Simulation summary

Crystal & Space group & System & Theory & Result \\
\hline
ordered Zr₀.₂₅Ti₀.₇₅O₂ & C222, orthorhombic & +3% biaxial strain in the (010) plane & DFT-PBE & strain energy per atom 17.42 meV atom⁻¹; mean biaxial stress (tension positive) 7.511 GPa \\
ordered Sc₀.₅In₀.₅N & P4/mmm, tetragonal & -2% uniaxial strain along [110] & PW91 & strain energy per atom 4.022 meV atom⁻¹; uniaxial normal stress (compression negative) -5.259 GPa \\
ordered Zr₀.₂₅Ti₀.₇₅S₂ & C222, orthorhombic & -1.5% biaxial strain in the (001) plane & MACE-MPA-0 (machine-learned potential) & strain energy per atom 1.958 meV atom⁻¹; mean biaxial stress (tension positive) -1.014 GPa \\
Cd4P6ICl & C2 & +1.6% biaxial strain in the (010) plane & CHGNet 0.3.0 (machine-learned potential) & strain energy per atom 1.055 meV atom⁻¹; mean biaxial stress (tension positive) 0.433 GPa \\
Bi₄AsO₄I & C2/m, monoclinic & +2.25% uniaxial strain along [100] & PBEsol+D3(BJ) & strain energy per atom 2.870 meV atom⁻¹; uniaxial normal stress (compression negative) 2.104 GPa \\
Zn₄CdMgO₆ & Cm, monoclinic & -2.4% uniaxial strain along [010] & SevenNet-l3i5+D3(BJ) (machine-learned potential) & strain energy per atom 2.306 meV atom⁻¹; uniaxial normal stress (compression negative) -2.419 GPa \\
As₃Sb & Pm, monoclinic & -0.8% uniaxial strain along [001] & PBEsol+D3(BJ) & strain energy per atom 0.707 meV atom⁻¹; uniaxial normal stress (compression negative) -1.370 GPa \\
WSiC₂ & P6₃mc, hexagonal & +3% uniaxial strain along [11-20], other dimensions held & CHGNet 0.3.0 (machine-learned potential) & strain energy per atom 9.697 meV atom⁻¹; uniaxial normal stress (compression negative) 8.241 GPa \\